1. InGaZnO4 (amorphous, low density, 5.24 g/cm³), In atom (bonded to 5 O; 3.79 Å from the defect) at an O vacancy holding two H (charge 0; as two H on metals; the missing O was bonded to 1 In, 1 Ga and 1 Zn; nearest metals Ga at 1.7 Å, Zn at 1.8 Å, In at 2.7 Å, Zn at 2.8 Å and In at 3.5 Å): r2SCAN meta-GGA (remark: not checked against measurements; a learned potential made the glass; with the core hole its sign may differ) In 1s BE shift (initial state only) vs. mean In BE of the defect-free film 0.21 eV, In 1s binding energy shift in the initial-state approximation, relative to the same atom without the defect -0.06 eV